{"formula": "Cd3Mg3SSe5", "sg": "Cm", "xc": "GW (G₀W₀@r2SCAN)", "calculated E_g (direct) [eV]": 2.801}
{"formula": "ZnInAlTe4", "sg": "I-4", "xc": "HSE", "calculated E_g (direct) [eV]": 1.896}
{"formula": "C12H10Cl2HgN2O4", "sg": "P-1", "case": "at 1 GPa", "xc": "HSE06+D3(BJ)", "calculated E_g (direct) [eV]": 3.234}
{"formula": "Al2SSeTe", "sg": "Cm", "case": "using the Ga2SSeTe cell parameters", "xc": "GW (G₀W₀@HSE06)", "calculated E_g (direct) [eV]": 2.857}